First-principles data

Within RPBE, cubic RuSi [Pm-3m, no. 221] (pure shear stress on the (112) plane in the [11-1] direction) (remark: past the first instability in r2SCAN) is found to have a shear force per unit deformed area at 14% shear strain of 13.8 GPa, a shear force per unit deformed area at 17.5% shear strain of 15.4 GPa, a shear force per unit deformed area at 21% shear strain of 16.2 GPa, a shear force per unit deformed area at 24.5% shear strain of 16.6 GPa, a shear force per unit deformed area at 28% shear strain of 16.4 GPa and a shear force per unit deformed area at 31.5% shear strain of 16.1 GPa.